Zn_Si defect near the interface between amorphous SiO$_{2}$ and the amorphous InGaZnO$_{4}$ beneath it, 5.3 Å into the amorphous SiO2 from interface 1, at a site bonded to 4 O | DFT-r2SCAN (remark: one site in one model; one charge is only metastable; involves a charge at which the stack's own anions bond to each other; the same calculation in HSE06 missed its lab check) | (0/-2) charge transition level above the VBM of amorphous InGaZnO$_{4}$: 1.55 eV
N_O defect near the interface between amorphous Al$_{2}$O$_{3}$ and the amorphous InGaZnO$_{4}$ beneath it, 0.4 Å into the amorphous Al2O3 from interface 2, at a site bonded to 2 Al + 2 In | DFT-HSE06 (remark: one site in one model; includes a wider rearrangement of the stack; this method missed its lab check) | (+2/-1) charge transition level above the VBM of amorphous InGaZnO$_{4}$: 1.98 eV | E$_{C}$ − E$_{t}$ (+2/-1, a-InGaZnO$_{4}$): 0.64 eV | (+2/-1) charge transition level above the VBM of amorphous Al$_{2}$O$_{3}$: 1.84 eV | E$_{C}$ − E$_{t}$ (+2/-1, a-Al$_{2}$O$_{3}$): 3.60 eV